First-principles data

| Crystal | Space group | Case | Method | Remark | Result |
|---|---|---|---|---|---|
| 4H-SiC | - | silicon–oxygen defect pair (Si_C–Oᵢ), 4H polytype, charge 0, C1 symmetry, local vibrational mode: the highest of 3 found about its light atoms, an asymmetric Si-O-Si stretch | r²SCAN | the structure changed as it relaxed | Δω_harm (¹⁶O → ¹⁸O at the defect O) -51.5 1/cm; isotopic shift Δν in the harmonic approximation (³⁰Si relative to ²⁸Si at the Si atom of the defect) -3.2 1/cm; harmonic frequency shift on substituting ³⁰Si for ²⁸Si at a neighboring site 1.58 Å from the defect O atom -4.2 1/cm |
| c-Si | - | boron–platinum defect pair (B_Si–Pt_Si), charge +1, C3v symmetry, local vibrational mode: the only one, 2-fold degenerate | r²SCAN | - | change in harmonic wavenumber when the defect's boron-11 atom is replaced by boron-10 22.9 1/cm |
| α-quartz SiO2 | P3221 | Ge on Si's site next to N on O's site, charge 0, C1 symmetry, local vibrational mode: the only one, an asymmetric Si-N-Ge stretch, in a phonon gap | r²SCAN | its lab check passed, but had no case like this | harmonic wavenumber shift Δν for ¹⁵N-for-¹⁴N substitution at the defect's nitrogen atom -23.8 1/cm; harmonic frequency shift on substituting ³⁰Si for ²⁸Si at a neighboring site 1.72 Å from the defect N atom -5.4 1/cm |
| cubic In₂O₃ | - | fluorine–nitrogen defect pair (F_O–N_O), charge 0, C1 symmetry, local vibrational mode: the only one | r²SCAN | its lab check passed, but had no case like this | harmonic wavenumber shift Δν for ¹⁵N-for-¹⁴N substitution at the defect's nitrogen atom -17.9 1/cm |
| hexagonal GaN | - | boron–hydrogen defect pair (B_Ga–Hᵢ), charge +1, Cs symmetry, local vibrational mode: the 2nd highest of 13 | r²SCAN | - | harmonic frequency shift on replacing the defect's hydrogen with deuterium -8.9 1/cm; harmonic H/D frequency ratio with the defect's H replaced by D 1.010; change in harmonic wavenumber when the defect's boron-11 atom is replaced by boron-10 29.3 1/cm |
| β-Si₃N₄ | P6₃/m, #176 | magnesium incorporated on the silicon sublattice (Mg_Si), charge -2, Cs symmetry, local vibrational mode: the 3rd highest of 3, mostly of atoms other than the defect's Mg | r²SCAN | may lie within the host's longitudinal optical band | harmonic ¹⁴N → ¹⁵N isotope shift for an N atom 1.94 Å from the defect Mg atom -28.0 1/cm |
| monoclinic HfO2 | P21/c | interstitial H next to interstitial N, charge 0, C1 symmetry, local vibrational mode: the 3rd highest of 4, a bend or wag of H across its bond to N | r²SCAN | - | harmonic wavenumber shift Δν for ¹⁵N-for-¹⁴N substitution at the defect's nitrogen atom -1.6 1/cm |
| InGaZnO4 | P2/m | interstitial F next to interstitial H, Ga and Zn ordered in rows, charge 0, C1 symmetry, local vibrational mode: the 3rd highest of 6, a bend or wag of H across its bond to O | r²SCAN | - | ¹⁶O → ¹⁸O isotope shift of the harmonic frequency for an O atom 2.31 Å from the defect F atom -0.8 1/cm |
| HfZrO4 | Pc | C on O's site next to interstitial H, polar orthorhombic phase, Hf and Zr in alternate (001) planes, charge +3, at a 3-fold site of O, C1 symmetry, local vibrational mode: the 3rd highest of 5, a bend or wag of H across its bond to C | r²SCAN | the structure may be metastable in r2SCAN | harmonic frequency shift on replacing the defect's hydrogen with deuterium -229.7 1/cm; harmonic H/D frequency ratio with the defect's H replaced by D 1.236; harmonic isotopic shift Δν relative to ¹²C on ¹³C labeling of the defect's C atom -8.5 1/cm |